DFT results

According to r²SCAN, Nb2C in P-3m1 has a minimum over directions of the r2SCAN phonon-limited resistivity ρ at 300 K of 20.81 μΩ·cm. At the r²SCAN level, γ-MoC shows a minimum over directions of the r2SCAN phonon-limited resistivity ρ at 300 K of 7.80 μΩ·cm, a resistivity anisotropy ρ_max/ρ_min (r2SCAN) of 1.30, a r2SCAN electron-phonon resistivity at 77 K in the Ziman approximation of 0.33 μΩ·cm, a temperature coefficient of resistivity (TCR) due to electron-phonon scattering at 300 K, calculated with r2SCAN of 0.542 % per K, a r2SCAN Drude scattering time τ at 300 K of 33.3 fs and a ħω_p (r²SCAN) of 4.17 eV.